reaction NH3* → NH2* + H* on Ru(0001) precovered with 1.3 dmbd per nm², 1.59 nm² cell, dmbd: 2,3-dimethylbutadiene by RPBE//rev-vdW-DF2 (remark: the clean surface's cell may differ in width) → coverage-induced shift of the transition-state energy from its clean-surface value, both relative to the gas phase 0.12 eV